Simulation summary

compound & symmetry & system & theory & remark & result \\
\hline
BaZnSb$_2$ & P4/nmm, No. 129 & under biaxial strain of +2.4% in the (001) plane, other dimensions fixed & r2SCAN meta-GGA & - & average distance from each atom to its closest neighbor 3.108 angstrom; distance from barium to the closest atom in its first coordination shell 3.630 angstrom; distance from Ba to its farthest first-shell neighbor 3.955 angstrom \\
Co$_5$Pt$_4$Ni & P3m1, No. 156 & - & DFT (PBEsol) & doubtful & net spin moment 1.09 μB per atom \\